Simulation summary

Calculations on galena (PbS) (ε_[111] = +2.4%, uniaxial) with PBE yield a cell length a of 6.025 Å, a mass density of 7.270 g/cm^3, an average nearest-neighbor distance of 3.013 Å, a shortest center-to-vertex distance in the S coordination polyhedron of 3.013 Å, a largest S–ligand distance in the first coordination shell of 3.013 Å and an average strain perpendicular to the loading direction of -0.773 %. Experiment gives unstrained PbS (galena, Fm-3m) a = 5.936 Å and a density of 7.58 g/cm³ (298 K, approximate).
With PBEsol, we obtain for Ba2LaCu3O7 (Pmmm) (ε_[001] = +1%, uniaxial) a cell length a of 3.845 Å, a b lattice parameter of 3.902 Å, a lattice parameter c of 11.79 Å, a mass density of 6.723 g/cm^3, an average nearest-neighbor distance of 2.094 Å and a shortest center-to-vertex distance in the La coordination polyhedron of 2.488 Å. Experimentally, Ba2LaCu3O7 (La-123 structure, Pmmm) has a = 3.923, c = 11.782 Å (X-ray diffraction, on the paper's own axes).
With PBEsol, we obtain for MgCdTe2 (P3m1) (+0.75% equibiaxial strain in (0001)) a cell length a of 4.610 Å, a lattice parameter c of 7.416 Å, a mass density of 4.769 g/cm^3, an average nearest-neighbor distance of 2.803 Å, a shortest center-to-vertex distance in the Mg coordination polyhedron of 2.796 Å and a largest Mg–ligand distance in the first coordination shell of 2.800 Å.
Calculations on Ge2Si9C (P3m1) with PBEsol yield a cell length a of 3.751 Å, a lattice parameter c of 18.68 Å, a mass density of 2.992 g/cm^3 and an average nearest-neighbor distance of 2.252 Å.
With PBEsol, we obtain for AuAg9In2 (P4/mmm) a cell length a of 4.141 Å, a lattice parameter c of 12.16 Å, a mass density of 11.13 g/cm^3, an average nearest-neighbor distance of 2.883 Å, a shortest center-to-vertex distance in the Au coordination polyhedron of 2.857 Å and a largest Au–ligand distance in the first coordination shell of 2.928 Å.
With r2SCAN, we obtain for InGaSb2 (R-3m) a cell length a of 4.160 Å, a lattice parameter c of 20.73 Å, a mass density of 6.863 g/cm^3 and an average nearest-neighbor distance of 2.919 Å.
With PBE+D3(BJ), we obtain for Sn2S3Te (P3m1) (-1.2% equibiaxial strain in (0001)) a cell length a of 3.702 Å, a lattice parameter c of 24.46 Å, a mass density of 5.277 g/cm^3, an average nearest-neighbor distance of 2.650 Å, a shortest center-to-vertex distance in the Sn coordination polyhedron of 2.588 Å and a largest Sn–ligand distance in the first coordination shell of 2.933 Å.
Calculations on Ca4Mn9O17 (C2) with PBE+U yield a cell length a of 10.70 Å, a b lattice parameter of 6.143 Å, a lattice parameter c of 11.42 Å and a conventional unit cell angle β of 98.80 °.